Relaxed structures from a DFT study of these cases:
- H2 adsorbed on β-Si3N4(0001) with 6.0 OH and 6.0 NH per nm², carrying the product of O-H* + MoCp2H2 → O-MoH(C5H5)2* + H2
- the reaction MoH(C5H5)2* + H2 → MoH2(C5H5)2* + H* (with that H on an atom that held the fragment, and then MoC10H12 leaves to the gas) on β-Si3N4(0001) with 6.0 OH and 6.0 NH per nm², carrying the product of O-H* + MoCp2H2 → O-MoH(C5H5)2* + H2
- the reaction MoH(C5H5)2* + H2 → MoH2(C5H5)* + CpH on β-Si3N4(0001) with 6.0 OH and 6.0 NH per nm², carrying the product of O-H* + MoCp2H2 → O-MoH(C5H5)2* + H2

They can include metastable forms and reference structures, such as a clean host or a free molecule. Learned potentials proposed many of the starting structures, and made any amorphous part.

A slab (C10H48MoN60O9Si45), relaxed in r2SCAN+rVV10 with the first 60 atoms held:
173
Lattice="13.1581 0 0 -6.5791 11.3953 0 0 0 27.5" pbc="T T F"
H 10.907 0.976 6
H 6.859 1.361 6
H 1.971 1.461 6
H 4.328 4.775 6
H 0.28 5.159 6
H 8.55 5.26 6
H -2.251 8.573 6
H 6.859 8.958 6
H 1.971 9.058 6
H 4.546 1.866 6.36
H -0.657 2.727 6.36
H 9.269 3.005 6.359
H -2.033 5.664 6.36
H 5.922 6.525 6.36
H 2.689 6.803 6.359
H 4.546 9.463 6.36
H -0.657 10.323 6.36
H -3.89 10.602 6.359
N 8.772 0 7.197
Si 10.487 0.212 7.197
Si 7.731 1.379 7.197
Si 1.52 2.207 7.197
N -0.203 2.392 7.197
N 4.609 2.426 7.197
N 8.752 2.779 7.197
N 2.193 3.798 7.197
Si 3.908 4.011 7.197
Si 1.152 5.177 7.197
Si 8.099 6.006 7.197
N -1.97 6.225 7.197
N 6.376 6.191 7.197
N 2.173 6.577 7.197
N -4.386 7.597 7.197
Si -2.672 7.809 7.197
Si 7.731 8.975 7.197
Si 1.52 9.804 7.197
N -0.203 9.989 7.197
N 4.609 10.023 7.197
N -4.406 10.375 7.197
N 4.386 0 8.649
N 10.985 1.02 8.649
N 1.97 1.372 8.649
N 6.783 1.406 8.649
Si 5.059 1.591 8.649
Si -1.152 2.42 8.649
Si 9.251 3.586 8.649
N -2.193 3.799 8.649
N 4.406 4.818 8.649
N 0.203 5.205 8.649
N 8.549 5.171 8.649
Si -1.52 5.389 8.649
Si 5.427 6.218 8.649
Si 2.672 7.384 8.649
N 4.386 7.597 8.649
N -2.173 8.617 8.649
N 1.97 8.969 8.649
N 6.782 9.003 8.649
Si 5.059 9.188 8.649
Si -1.152 10.017 8.649
Si -3.908 11.183 8.649
N 8.773 0.003 10.117
Si 10.493 0.198 10.097
Si 7.737 1.388 10.101
Si 1.504 2.207 10.098
N -0.221 2.398 10.098
N 4.615 2.406 10.102
N 8.764 2.789 10.095
N 2.192 3.797 10.126
Si 3.914 3.993 10.097
Si 1.162 5.191 10.097
Si 8.083 6.008 10.095
N -1.966 6.214 10.094
N 6.357 6.191 10.099
N 2.189 6.59 10.099
N 8.767 7.596 10.118
Si -2.671 7.803 10.111
Si 7.737 8.987 10.099
Si 1.511 9.806 10.097
N -0.218 9.993 10.103
N 4.62 10.008 10.099
N -4.398 10.388 10.098
N 10.997 0.995 11.549
N 0.221 5.234 11.549
N 8.519 5.169 11.544
N 1.999 8.993 11.538
N 1.934 1.371 11.552
N 6.797 1.42 11.557
Si 5.077 1.576 11.565
Si -1.168 2.409 11.558
Si 9.249 3.602 11.552
N 4.411 4.791 11.551
Si -1.501 5.395 11.553
Si 5.413 6.198 11.56
Si 2.674 7.411 11.556
N -2.191 8.595 11.57
N 6.799 9.025 11.553
Si 5.078 9.185 11.562
Si -1.163 9.987 11.571
Si -3.913 11.194 11.561
N -2.191 3.805 11.65
N 4.395 7.594 11.662
N -2.198 11.39 11.653
N -0.158 9.949 12.942
Si 10.463 0.222 13.013
Si 7.726 1.36 13.029
Si 1.526 2.219 13.013
N -0.177 2.433 12.968
N 4.56 2.442 12.966
N 8.777 2.725 12.951
Si 3.885 4.018 13.016
Si 1.152 5.17 13.017
Si 8.109 6.011 13.005
N -2.025 6.233 12.966
N 6.403 6.204 12.973
N 2.186 6.537 12.962
Si 7.732 8.945 13.021
Si 1.523 9.811 13.008
N 4.568 10.041 12.973
N -4.397 10.325 12.979
Si -2.675 7.839 13.076
N 2.187 11.392 13.149
N 2.184 3.8 13.166
N 8.765 7.583 13.153
H -2.553 5.578 13.541
H 4.11 1.822 13.638
H 9.55 2.626 13.609
H -0.477 3.16 13.617
H 2.951 6.459 13.631
H 6.109 6.94 13.616
H 4.084 9.419 13.62
H -3.604 10.182 13.61
H -0.687 9.592 13.745
H 1.883 0.388 14.119
H -0.602 5.777 14.129
H 11.845 1.411 14.214
H 6.062 2.067 14.249
H 8.45 4.198 14.178
H 5.268 5.208 14.21
H 1.837 8.035 14.245
H 5.999 9.544 14.209
O 10.933 1.089 14.316
O 2.02 1.342 14.3
O 4.359 4.877 14.323
O 0.149 5.174 14.308
O 8.618 5.151 14.303
O -2.172 8.688 14.327
O 6.732 8.912 14.315
O 2.029 8.984 14.329
O 6.803 1.452 14.362
H -1.809 11.297 14.591
H -2.478 6.046 15.4
C -1.792 11.103 15.651
H 0.298 10.351 15.942
H -3.96 9.291 15.985
H 2.851 6.37 16.19
H 2.754 0.327 16.289
C -2.528 6.595 16.321
C -0.689 10.525 16.34
H 8.455 6.996 16.447
H 2.685 7.077 16.351
Mo -2.379 8.981 16.439
C -2.87 11.291 16.537
H -0.398 6.672 16.947
C -3.718 7.116 16.865
C -1.424 6.96 17.114
C -1.119 10.353 17.692
C -2.471 10.808 17.809
C -3.376 7.82 18.062
C -1.955 7.711 18.218
H -0.5 9.999 18.499
H -3.07 10.826 18.706
H -4.073 8.263 18.755
H -1.39 8.061 19.065

A slab (C10H46MoN60O9Si45), relaxed in r2SCAN+rVV10 with the first 60 atoms held:
171
Lattice="13.1581 0 0 -6.5791 11.3953 0 0 0 27.5" pbc="T T F"
H 10.907 0.976 6
H 6.859 1.361 6
H 1.971 1.461 6
H 4.328 4.775 6
H 0.28 5.159 6
H 8.55 5.26 6
H -2.251 8.573 6
H 6.859 8.958 6
H 1.971 9.058 6
H 4.546 1.866 6.36
H -0.657 2.727 6.36
H 9.268 3.005 6.359
H -2.033 5.664 6.36
H 5.922 6.525 6.36
H 2.69 6.803 6.359
H 4.546 9.463 6.36
H -0.657 10.323 6.36
H -3.89 10.602 6.359
N 8.772 0 7.197
Si 10.487 0.212 7.197
Si 7.731 1.378 7.197
Si 1.52 2.207 7.197
N -0.203 2.392 7.197
N 4.609 2.426 7.197
N 8.752 2.779 7.197
N 2.193 3.798 7.197
Si 3.908 4.011 7.197
Si 1.152 5.177 7.197
Si 8.099 6.006 7.197
N -1.97 6.225 7.197
N 6.376 6.19 7.197
N 2.173 6.577 7.197
N -4.386 7.597 7.197
Si -2.672 7.809 7.197
Si 7.731 8.975 7.197
Si 1.52 9.804 7.197
N -0.203 9.989 7.197
N 4.609 10.023 7.197
N -4.406 10.375 7.197
N 4.386 0 8.649
N 10.985 1.02 8.649
N 1.97 1.372 8.649
N 6.782 1.406 8.649
Si 5.059 1.591 8.649
Si -1.152 2.42 8.649
Si 9.251 3.586 8.649
N -2.193 3.798 8.649
N 4.406 4.818 8.649
N 0.203 5.205 8.649
N 8.549 5.171 8.649
Si -1.52 5.39 8.649
Si 5.427 6.218 8.649
Si 2.672 7.384 8.649
N 4.386 7.597 8.649
N -2.173 8.617 8.649
N 1.97 8.969 8.649
N 6.782 9.003 8.649
Si 5.059 9.188 8.649
Si -1.152 10.017 8.649
Si -3.908 11.183 8.649
N 8.773 0.003 10.118
Si 10.493 0.199 10.097
Si 7.737 1.388 10.101
Si 1.504 2.207 10.098
N -0.221 2.398 10.099
N 4.614 2.406 10.102
N 8.764 2.789 10.095
N 2.192 3.797 10.126
Si 3.913 3.993 10.098
Si 1.162 5.191 10.098
Si 8.083 6.008 10.095
N -1.966 6.214 10.095
N 6.357 6.191 10.099
N 2.189 6.589 10.1
N 8.767 7.596 10.119
Si -2.671 7.803 10.112
Si 7.737 8.987 10.099
Si 1.51 9.806 10.098
N -0.218 9.994 10.104
N 4.62 10.008 10.099
N -4.399 10.389 10.098
N 10.998 0.994 11.55
N 8.519 5.169 11.543
N 1.998 8.993 11.539
N 1.934 1.372 11.552
N 6.797 1.42 11.558
Si 5.076 1.576 11.566
Si -1.168 2.41 11.558
Si 9.249 3.602 11.552
N 4.411 4.791 11.551
N 0.221 5.236 11.55
Si -1.501 5.397 11.554
Si 5.413 6.198 11.56
Si 2.674 7.41 11.557
N -2.191 8.596 11.57
N 6.799 9.024 11.553
Si 5.078 9.184 11.562
Si -1.164 9.988 11.572
Si -3.913 11.195 11.562
N -2.191 3.806 11.651
N 4.394 7.593 11.662
N -2.199 11.39 11.654
N -0.159 9.949 12.942
Si 10.463 0.22 13.013
Si 7.726 1.359 13.029
Si 1.526 2.22 13.013
N -0.176 2.436 12.968
N 4.561 2.444 12.967
N 8.779 2.723 12.951
Si 3.885 4.019 13.017
Si 1.151 5.17 13.018
Si 8.109 6.01 13.004
N -2.024 6.235 12.969
N 6.403 6.205 12.972
N 2.188 6.537 12.964
Si 7.731 8.945 13.021
Si 1.522 9.81 13.009
N 4.566 10.038 12.973
N -4.4 10.326 12.979
Si -2.676 7.841 13.077
N 2.187 11.391 13.15
N 2.185 3.801 13.166
N 8.764 7.583 13.154
H -2.549 5.581 13.546
H 4.111 1.824 13.639
H 9.551 2.626 13.608
H -0.478 3.161 13.618
H 2.959 6.448 13.625
H 6.109 6.94 13.614
H 4.082 9.416 13.62
H -3.608 10.185 13.612
H -0.689 9.591 13.745
H 1.88 0.39 14.123
H -0.602 5.779 14.133
H 11.846 1.411 14.213
H 8.449 4.196 14.174
H 5.268 5.209 14.21
H 1.838 8.03 14.232
H 5.997 9.542 14.209
O 10.935 1.088 14.316
O 2.02 1.344 14.301
H 6.065 2.07 14.251
O 4.357 4.883 14.321
O 8.617 5.148 14.301
O 0.149 5.176 14.309
O -2.175 8.691 14.329
O 6.73 8.91 14.314
O 2.027 8.979 14.328
O 6.805 1.453 14.363
H -1.788 11.302 14.591
H -2.525 6.064 15.424
C -1.776 11.109 15.651
H -3.981 9.372 15.938
H 0.293 10.295 15.946
H 2.792 0.399 16.289
C -2.61 6.625 16.335
H 8.378 7.081 16.349
C -0.688 10.502 16.343
Mo -2.423 9.013 16.434
C -2.846 11.336 16.539
C -3.814 7.182 16.813
H -0.513 6.669 17.062
C -1.54 6.975 17.177
C -1.124 10.347 17.694
C -2.461 10.845 17.811
C -3.515 7.892 18.019
C -2.106 7.754 18.245
H -0.519 9.969 18.5
H -4.235 8.356 18.674
H -3.06 10.877 18.707
H -1.575 8.107 19.112

A slab (C5H42MoN60O9Si45), relaxed in r2SCAN+rVV10 with the first 60 atoms held:
162
Lattice="13.1581 0 0 -6.5791 11.3953 0 0 0 27.5" pbc="T T F"
H 10.907 0.976 6
H 6.859 1.361 6
H 1.971 1.461 6
H 4.328 4.775 6
H 0.28 5.159 6
H 8.55 5.26 6
H -2.251 8.573 6
H 6.859 8.958 6
H 1.971 9.058 6
H 4.546 1.866 6.36
H -0.657 2.727 6.36
H 9.268 3.005 6.359
H -2.033 5.664 6.36
H 5.922 6.525 6.36
H 2.69 6.803 6.359
H 4.546 9.463 6.36
H -0.657 10.323 6.36
H -3.89 10.602 6.359
N 8.772 0 7.197
Si 10.487 0.212 7.197
Si 7.731 1.378 7.197
Si 1.52 2.207 7.197
N -0.203 2.392 7.197
N 4.609 2.426 7.197
N 8.752 2.779 7.197
N 2.193 3.798 7.197
Si 3.908 4.011 7.197
Si 1.152 5.177 7.197
Si 8.099 6.006 7.197
N -1.97 6.225 7.197
N 6.376 6.19 7.197
N 2.173 6.577 7.197
N -4.386 7.597 7.197
Si -2.672 7.809 7.197
Si 7.731 8.975 7.197
Si 1.52 9.804 7.197
N -0.203 9.989 7.197
N 4.609 10.023 7.197
N -4.406 10.375 7.197
N 4.386 0 8.649
N 10.985 1.02 8.649
N 1.97 1.372 8.649
N 6.782 1.406 8.649
Si 5.059 1.591 8.649
Si -1.152 2.42 8.649
Si 9.251 3.586 8.649
N -2.193 3.798 8.649
N 4.406 4.818 8.649
N 0.203 5.205 8.649
N 8.549 5.171 8.649
Si -1.52 5.39 8.649
Si 5.427 6.218 8.649
Si 2.672 7.384 8.649
N 4.386 7.597 8.649
N -2.173 8.617 8.649
N 1.97 8.969 8.649
N 6.782 9.003 8.649
Si 5.059 9.188 8.649
Si -1.152 10.017 8.649
Si -3.908 11.183 8.649
N 8.772 0.003 10.122
Si 10.493 0.2 10.099
Si 7.74 1.394 10.1
Si 1.505 2.209 10.097
N -0.22 2.399 10.1
N 4.614 2.407 10.102
N 8.768 2.791 10.1
N 2.194 3.797 10.118
Si 3.914 3.995 10.098
Si 1.16 5.186 10.101
Si 8.083 6.006 10.099
N -1.962 6.211 10.101
N 6.357 6.195 10.1
N 2.186 6.588 10.101
N 8.769 7.595 10.117
Si -2.67 7.797 10.098
Si 7.739 8.986 10.097
Si 1.506 9.808 10.095
N -0.22 9.99 10.097
N 4.613 10.006 10.099
N -4.396 10.388 10.099
N 1.941 1.376 11.549
N 4.416 4.793 11.549
N 8.518 5.171 11.549
N -2.186 8.607 11.547
N 1.964 8.98 11.54
N 6.797 9.026 11.547
N 11 0.996 11.55
N 6.801 1.432 11.553
Si 5.081 1.584 11.566
Si -1.165 2.411 11.563
Si 9.245 3.604 11.566
N 0.223 5.22 11.556
Si -1.499 5.392 11.569
Si 5.417 6.202 11.564
Si 2.667 7.405 11.56
Si 5.077 9.184 11.562
Si -1.162 10 11.562
Si -3.914 11.201 11.56
N 4.384 -0.001 11.664
N -2.192 3.802 11.664
N 4.387 7.595 11.665
N -0.14 10.014 12.924
Si 10.479 0.226 13.019
Si 7.729 1.351 13.023
Si 1.537 2.223 13.012
N -0.167 2.425 12.97
N 4.569 2.444 12.973
N 8.758 2.728 12.969
Si 3.891 4.02 13.014
Si 1.148 5.165 13.026
Si 8.12 6.011 13.018
N 6.412 6.214 12.971
N -2.006 6.263 12.952
N 2.173 6.544 12.978
Si -2.693 7.819 13.005
Si 7.726 8.953 13.013
Si 1.543 9.821 13.002
N 4.572 10.041 12.97
N -4.407 10.332 12.968
N 2.194 3.802 13.133
N 8.764 7.596 13.131
N 8.784 0.002 13.156
H 4.102 1.822 13.632
H 9.525 2.646 13.636
H -0.477 3.133 13.635
H 2.954 6.433 13.625
H 6.111 6.931 13.631
H 4.099 9.421 13.628
H -3.64 10.253 13.634
H -2.323 5.657 13.704
H -0.55 10.494 13.717
H 1.855 0.44 14.23
H 11.859 1.404 14.24
H 5.263 5.207 14.234
H 1.872 8.023 14.169
H 6.017 9.557 14.233
O 10.945 1.087 14.325
O 6.761 1.332 14.339
O 2.056 1.386 14.317
H 6.03 1.965 14.251
H 8.443 4.236 14.253
O 4.347 4.893 14.317
O 8.629 5.185 14.328
O -2.221 8.692 14.307
O 6.747 8.922 14.319
O 2.056 8.972 14.304
O 0.217 5.084 14.363
H -0.311 5.857 14.615
H -1.233 6.86 15.951
Mo -1.494 8.519 16.03
H 0.335 10.679 16.532
H 1.391 8.185 16.55
H -2.917 8.095 16.782
C -0.073 9.815 17.039
C 0.49 8.492 17.054
C -0.32 7.686 17.904
C -1.257 9.778 17.855
H -1.929 10.6 18.05
H -0.175 6.635 18.092
C -1.378 8.467 18.393
H -2.181 8.12 19.021

A slab (C5H42MoN60O9Si45), relaxed in r2SCAN+rVV10 with the first 60 atoms held:
162
Lattice="13.1581 0 0 -6.5791 11.3953 0 0 0 27.5" pbc="T T F"
H 10.907 0.976 6
H 6.859 1.361 6
H 1.971 1.461 6
H 4.328 4.775 6
H 0.28 5.159 6
H 8.55 5.26 6
H -2.251 8.573 6
H 6.859 8.958 6
H 1.971 9.058 6
H 4.546 1.866 6.36
H -0.657 2.727 6.36
H 9.268 3.005 6.359
H -2.033 5.664 6.36
H 5.922 6.525 6.36
H 2.69 6.803 6.359
H 4.546 9.463 6.36
H -0.657 10.323 6.36
H -3.89 10.602 6.359
N 8.772 0 7.197
Si 10.487 0.212 7.197
Si 7.731 1.378 7.197
Si 1.52 2.207 7.197
N -0.203 2.392 7.197
N 4.609 2.426 7.197
N 8.752 2.779 7.197
N 2.193 3.798 7.197
Si 3.908 4.011 7.197
Si 1.152 5.177 7.197
Si 8.099 6.006 7.197
N -1.97 6.225 7.197
N 6.376 6.19 7.197
N 2.173 6.577 7.197
N -4.386 7.597 7.197
Si -2.672 7.809 7.197
Si 7.731 8.975 7.197
Si 1.52 9.804 7.197
N -0.203 9.989 7.197
N 4.609 10.023 7.197
N -4.406 10.375 7.197
N 4.386 0 8.649
N 10.985 1.02 8.649
N 1.97 1.372 8.649
N 6.782 1.406 8.649
Si 5.059 1.591 8.649
Si -1.152 2.42 8.649
Si 9.251 3.586 8.649
N -2.193 3.798 8.649
N 4.406 4.818 8.649
N 0.203 5.205 8.649
N 8.549 5.171 8.649
Si -1.52 5.39 8.649
Si 5.427 6.218 8.649
Si 2.672 7.384 8.649
N 4.386 7.597 8.649
N -2.173 8.617 8.649
N 1.97 8.969 8.649
N 6.782 9.003 8.649
Si 5.059 9.188 8.649
Si -1.152 10.017 8.649
Si -3.908 11.183 8.649
N 8.772 0.005 10.117
Si 10.493 0.2 10.098
Si 7.74 1.395 10.098
Si 1.506 2.209 10.096
N -0.218 2.397 10.098
N 4.613 2.406 10.101
N 8.767 2.793 10.1
N 2.196 3.796 10.115
Si 3.915 3.995 10.099
Si 1.161 5.185 10.1
Si 8.08 6.006 10.099
N -1.961 6.212 10.101
N 6.355 6.198 10.101
N 2.18 6.592 10.102
N 8.769 7.595 10.119
Si -2.669 7.797 10.099
Si 7.738 8.986 10.097
Si 1.509 9.81 10.096
N -0.22 9.988 10.099
N 4.612 10.006 10.099
N -4.393 10.385 10.098
N 11.005 0.995 11.547
N 1.942 1.37 11.546
N 4.418 4.791 11.549
N 0.221 5.198 11.549
N 1.969 8.99 11.544
N 6.794 9.027 11.547
N 6.801 1.436 11.55
Si 5.081 1.587 11.566
Si -1.162 2.41 11.56
Si 9.246 3.606 11.565
N 8.515 5.171 11.55
Si -1.495 5.386 11.564
Si 5.409 6.204 11.565
Si 2.653 7.404 11.571
N -2.185 8.606 11.554
Si 5.071 9.181 11.561
Si -1.157 9.999 11.566
Si -3.909 11.199 11.557
N -2.192 3.799 11.661
N 4.379 7.595 11.668
N -2.19 11.393 11.667
N -2.01 6.257 12.943
N -0.139 10.013 12.937
Si 10.482 0.228 13.014
Si 7.732 1.359 13.016
Si 1.538 2.214 13.011
N -0.167 2.417 12.97
N 4.571 2.445 12.972
N 8.757 2.738 12.972
Si 3.888 4.025 13.017
Si 1.147 5.151 13.021
Si 8.114 6.008 13.019
N 6.408 6.217 12.97
N 2.139 6.534 12.957
Si -2.698 7.806 13.001
Si 7.724 8.953 13.011
Si 1.549 9.829 13.004
N 4.571 10.041 12.972
N -4.401 10.327 12.965
N 8.788 0.014 13.134
N 2.195 3.789 13.13
N 8.76 7.595 13.137
H 4.099 1.823 13.628
H 9.53 2.646 13.632
H -0.472 3.133 13.63
H 6.101 6.927 13.633
H 4.108 9.418 13.633
H -3.634 10.254 13.63
H -2.282 5.652 13.712
H 2.815 6.592 13.712
H -0.528 10.562 13.696
H 1.851 0.425 14.214
H 11.86 1.412 14.225
H 6.024 1.959 14.232
H 8.442 4.232 14.243
H 5.265 5.195 14.241
H 6.016 9.566 14.222
O 10.949 1.088 14.322
O 6.759 1.33 14.33
O 2.051 1.371 14.315
O 4.351 4.877 14.33
O 8.613 5.184 14.334
O -2.235 8.647 14.342
O 6.751 8.937 14.323
O 2.092 9.044 14.336
O 0.203 5.039 14.351
H 1.517 8.304 14.589
H -0.227 5.851 14.666
H 0.051 7.551 15.142
Mo -1.25 8.304 15.893
H -1.85 6.763 16.141
H 1.073 9.948 16.637
H 1.45 7.334 17.098
C 0.363 9.28 17.102
C 0.571 7.899 17.368
C -0.947 9.622 17.585
H -1.388 10.608 17.585
C -0.584 7.372 17.964
C -1.546 8.416 18.095
H -0.741 6.339 18.229
H -2.526 8.318 18.533

A slab (H36N60O9Si45), relaxed in r2SCAN+rVV10 with the first 60 atoms held:
150
Lattice="13.1581 0 0 -6.5791 11.3953 0 0 0 27.5" pbc="T T F"
H 10.907 0.976 6
H 6.859 1.361 6
H 1.971 1.461 6
H 4.328 4.775 6
H 0.28 5.159 6
H 8.55 5.26 6
H -2.251 8.573 6
H 6.859 8.958 6
H 1.971 9.058 6
H 4.546 1.866 6.36
H -0.657 2.727 6.36
H 9.268 3.005 6.359
H -2.033 5.664 6.36
H 5.922 6.525 6.36
H 2.69 6.803 6.359
H 4.546 9.463 6.36
H -0.657 10.323 6.36
H -3.89 10.602 6.359
N 8.772 0 7.197
Si 10.487 0.212 7.197
Si 7.731 1.378 7.197
Si 1.52 2.207 7.197
N -0.203 2.392 7.197
N 4.609 2.426 7.197
N 8.752 2.779 7.197
N 2.193 3.798 7.197
Si 3.908 4.011 7.197
Si 1.152 5.177 7.197
Si 8.099 6.006 7.197
N -1.97 6.225 7.197
N 6.376 6.19 7.197
N 2.173 6.577 7.197
N -4.386 7.597 7.197
Si -2.672 7.809 7.197
Si 7.731 8.975 7.197
Si 1.52 9.804 7.197
N -0.203 9.989 7.197
N 4.609 10.023 7.197
N -4.406 10.375 7.197
N 4.386 0 8.649
N 10.985 1.02 8.649
N 1.97 1.372 8.649
N 6.782 1.406 8.649
Si 5.059 1.591 8.649
Si -1.152 2.42 8.649
Si 9.251 3.586 8.649
N -2.193 3.798 8.649
N 4.406 4.818 8.649
N 0.203 5.205 8.649
N 8.549 5.171 8.649
Si -1.52 5.39 8.649
Si 5.427 6.218 8.649
Si 2.672 7.384 8.649
N 4.386 7.597 8.649
N -2.173 8.617 8.649
N 1.97 8.969 8.649
N 6.782 9.003 8.649
Si 5.059 9.188 8.649
Si -1.152 10.017 8.649
Si -3.908 11.183 8.649
N 8.773 0.003 10.117
Si 10.492 0.2 10.098
Si 7.738 1.391 10.101
Si 1.504 2.21 10.097
N -0.221 2.4 10.099
N 4.613 2.405 10.102
N 8.765 2.791 10.099
N 2.193 3.799 10.121
Si 3.914 3.994 10.099
Si 1.162 5.19 10.098
Si 8.082 6.005 10.098
N -1.966 6.211 10.102
N 6.357 6.193 10.101
N 2.187 6.59 10.1
N 8.769 7.595 10.121
Si -2.67 7.798 10.099
Si 7.738 8.986 10.096
Si 1.51 9.807 10.097
N -0.219 9.988 10.101
N 4.617 10.007 10.099
N -4.396 10.387 10.097
N 10.999 0.995 11.548
N 1.94 1.376 11.548
N 0.219 5.227 11.549
N 8.52 5.17 11.549
N 1.977 8.986 11.54
N 6.796 9.02 11.547
N 6.799 1.424 11.552
Si 5.08 1.58 11.568
Si -1.164 2.407 11.563
Si 9.242 3.597 11.565
N 4.415 4.79 11.55
Si -1.5 5.386 11.563
Si 5.411 6.199 11.563
Si 2.667 7.407 11.561
N -2.183 8.601 11.557
Si 5.075 9.184 11.563
Si -1.156 10 11.569
Si -3.914 11.202 11.557
N -2.194 3.801 11.665
N 4.389 7.594 11.664
N -2.196 11.39 11.66
N -0.141 9.975 12.931
Si 10.475 0.223 13.017
Si 7.723 1.344 13.027
Si 1.536 2.218 13.015
N -0.167 2.422 12.968
N 4.565 2.442 12.968
N 8.755 2.725 12.967
Si 3.889 4.017 13.017
Si 1.154 5.16 13.015
Si 8.107 6.005 13.013
N -2.015 6.244 12.974
N 6.407 6.208 12.972
N 2.178 6.533 12.963
Si -2.696 7.817 13.005
Si 7.725 8.952 13.009
Si 1.543 9.812 13.012
N 4.58 10.042 12.975
N -4.409 10.329 12.961
N 2.191 3.798 13.147
N 8.763 7.587 13.148
N 2.203 11.393 13.142
H 4.124 1.82 13.644
H 9.526 2.63 13.628
H -0.471 3.136 13.63
H -2.495 5.615 13.619
H 2.939 6.459 13.637
H 6.101 6.92 13.635
H 4.101 9.424 13.63
H -3.631 10.253 13.614
H -0.602 10.236 13.795
H 1.851 0.434 14.234
H 11.851 1.405 14.242
H 8.461 4.228 14.242
H -0.556 5.77 14.226
H 6.023 9.551 14.246
O 10.935 1.093 14.319
O 6.772 1.343 14.347
O 2.051 1.38 14.319
H 6.048 1.983 14.28
O 4.345 4.883 14.324
O 0.168 5.128 14.316
H 5.263 5.188 14.253
O 8.641 5.181 14.319
H 1.839 8.055 14.284
O -2.22 8.722 14.3
O 6.758 8.918 14.324
O 2.075 8.994 14.323
H -2.659 8.484 15.123
